* ordered Mg0.25Cd0.75Te [Pmn21, no. 31], H interstitial defect: r2SCAN E_b of one added H atom -1.90 eV, relaxation volume of one H interstitial 16.3 Å³, net cell magnetic moment change ΔM for one added H atom 1 μB
* Ag5AlCd3Ge2MnSe6Te6 [P1, no. 1]: r2SCAN+rVV10 calculated band-gap energy 0.35 eV